Simulation summary

## wurtzite AlN in P63mc, Be on Al's site next to C on N's site, charge +1, spin 1/2, about Cs symmetry, nucleus: Al with 3 N at 1.86 to 1.88 Å and 1 C at 1.94 Å, 1.94 Å from the atom with the most spin
DD-PBE0 on HSE06 geometries results
remark: this charge is never the stable one; the isotropic part lacks core polarization
isotropic hyperfine parameter a for ²⁷Al: -20.9 MHz
axial part b of the aluminum-27 hyperfine interaction (A∥ = A_iso + 2b): -0.45 MHz

## α-alumina in R-3c, No. 167, Rh interstitial (Rh_i), charge +1, spin 1, about S6 symmetry, nucleus: Al with 6 O at 1.83 to 2.06 Å, 2.84 Å from the atom with the most spin, mean of 6 alike
r²SCAN on HSE06 geometries results
remark: the isotropic part lacks core polarization
isotropic hyperfine parameter a for ²⁷Al: -1.65 MHz
axial part b of the aluminum-27 hyperfine interaction (A∥ = A_iso + 2b): 0.67 MHz

## periclase (magnesium oxide), Sc–Al complex (Sc_Mg–Al_Mg), charge +1, spin 1/2, about C2v symmetry, nucleus: Al with 6 O at 1.93 to 1.99 Å, part of the defect, 3.02 Å from the atom with the most spin
DD-PBE0 on HSE06 geometries results
remark: the isotropic part lacks core polarization
isotropic hyperfine parameter a for ²⁷Al: 49.7 MHz
axial part b of the aluminum-27 hyperfine interaction (A∥ = A_iso + 2b): 0.59 MHz